DFT results

| Compound | Space group | System | Functional | Remark | Result |
|---|---|---|---|---|---|
| MgAgCuIn | F-43m | Au substituting for In, 1 in 8 | r²SCAN+rVV10 | - | electronic density of states near the Fermi level (within about 0.4 eV) 0.215 states/eV per atom |
| Mn2CaBaO5 | P4/mmm, tetragonal | - | TASK | not the ground state | electronic density of states near the Fermi level (within about 0.4 eV) 0.168 states/eV per atom; electron spin polarization in an energy window around EF 100 %; maximum local spin moment 3.845 μB |
| Ag5Pd4 | I4/mmm, tetragonal | Cd substitutional on Ag (Cd_{Ag}) (next to 6 Ag and 6 Pd), 1 of 15 replaced | DFT-r2SCAN | doubtful | electronic density of states near the Fermi level (within about 0.4 eV) 0.403 states/eV per atom |
| Sn8Cu5Au3 | P3m1, trigonal | - | r²SCAN+D3(BJ)-ATM | - | electronic density of states near the Fermi level (within about 0.4 eV) 0.326 states/eV per atom |
| Al2Cu2Ni | R3m, rhombohedral | In substitutional on Al (In_{Al}) (next to 6 Al and 6 Cu), 1 of 14 replaced | DFT-r2SCAN | - | electronic density of states near the Fermi level (within about 0.4 eV) 0.473 states/eV per atom |
| Y8SbTe4Se3 | R-3m, rhombohedral | neutral vacant Y site (Va_{Y}) (next to 3 Se and 3 Te), calculated in a cell of 32 atoms | rev-vdW-DF2 | - | electronic density of states near the Fermi level (within about 0.4 eV) 0.445 states/eV per atom |
| TlIn7Te4 | Cm | - | DFT-r2SCAN | - | electronic density of states near the Fermi level (within about 0.4 eV) 0.294 states/eV per atom |
| ordered In0.5Al0.5Ag3 | P4/mmm, tetragonal | - | MS-PBEl | - | electronic density of states near the Fermi level (within about 0.4 eV) 0.278 states/eV per atom |
| MoNbSe4 | Cm, monoclinic | - | GFN1-xTB (tight binding) | doubtful: it relaxed to a cell whose proportions differ from the given one's by over 8% | electronic density of states near the Fermi level (within about 0.4 eV) 0.608 states/eV per atom |
| W2NbS3Se3 | Cm, monoclinic | - | HSEsol | - | electronic density of states near the Fermi level (within about 0.4 eV) 0.243 states/eV per atom |
| Ir5Ge7 | I4mm | Ru substituting for Ir (5-fold site), 1 in 15 | r²SCAN+rVV10 | - | electronic density of states near the Fermi level (within about 0.4 eV) 0.392 states/eV per atom |
| 2H-niobium disulfide | - | Br substitutional on S (Br_{S}), doped with 25% bromine | vdW-DF-cx | - | electronic density of states near the Fermi level (within about 0.4 eV) 0.448 states/eV per atom |
| TiTa2Sr3O9 | P-3m1, trigonal | neutral vacant O site (Va_{O}) (next to 1 Ta and 1 Ti), calculated in a cell of 30 atoms | DFT-HSE06 | - | electronic density of states near the Fermi level (within about 0.4 eV) 0.267 states/eV per atom |
| molybdenum mononitride (MoN) | P3m1, trigonal | Br substitutional on N (Br_{N}), 1 of 18 replaced | DFT-HSE06 | - | electronic density of states near the Fermi level (within about 0.4 eV) 0.395 states/eV per atom |
| B2 PdMn | - | Mo substitutional on Mn (Mo_{Mn}), 1 of 16 replaced | DFT-PBEsol | not the ground state; doubtful | electronic density of states near the Fermi level (within about 0.4 eV) 0.647 states/eV per atom; electron spin polarization in an energy window around EF -32.49 %; net magnetic moment of the simulation cell (spin only) 62.96 μB; maximum local spin moment 3.941 μB |
| ZnSc4N3 | P63/mmc, hexagonal | - | SOGGA11 | - | electronic density of states near the Fermi level (within about 0.4 eV) 0.395 states/eV per atom |
| SnAg2Pd9 | P4/mmm, tetragonal | neutral Sn on the Ag site (Sn_{Ag}), calculated in a cell of 24 atoms | DFT-PBEsol | - | electronic density of states near the Fermi level (within about 0.4 eV) 0.811 states/eV per atom |
| Co3Pd | P4/mmm | - | r²SCAN+rVV10 | - | electronic density of states near the Fermi level (within about 0.4 eV) 0.791 states/eV per atom; electron spin polarization in an energy window around EF -64.43 %; maximum local spin moment 2.086 μB |
| PtRu6 | C2/m, monoclinic | neutral H interstitial (H_{i}), calculated in a cell of 35 atoms | r²SCAN+SOC | - | electronic density of states near the Fermi level (within about 0.4 eV) 0.953 states/eV per atom |
| Zn2Rh2Ba | I4/mmm, tetragonal | Cs substitutional on Ba (Cs_{Ba}), 1 of 5 replaced | optB88-vdW | - | electronic density of states near the Fermi level (within about 0.4 eV) 0.583 states/eV per atom |
| Be2Hf | Cmmm | - | DFT-r2SCAN | - | electronic density of states near the Fermi level (within about 0.4 eV) 0.522 states/eV per atom |
| Sr2Rh3AgSb4 | P-4m2 | Ru substituting for Rh (4-fold site), 16.7% Ru | DFT-HSE06 | - | electronic density of states near the Fermi level (within about 0.4 eV) 0.396 states/eV per atom; electron spin polarization in an energy window around EF -1.39 %; maximum local spin moment 1.321 μB |
| diiron boride (Fe2B) | I4/mcm, tetragonal | Ti substitutional on Fe (Ti_{Fe}), 1 of 16 replaced | DFT-PBEsol | - | electronic density of states near the Fermi level (within about 0.4 eV) 0.870 states/eV per atom; electron spin polarization in an energy window around EF -7.33 %; net magnetic moment of the simulation cell (spin only) 22.3 μB; maximum local spin moment 1.824 μB |
| GaCu2AgS4 | I-42m, tetragonal | - | r²SCAN+SOC | - | electronic density of states near the Fermi level (within about 0.4 eV) 0.607 states/eV per atom |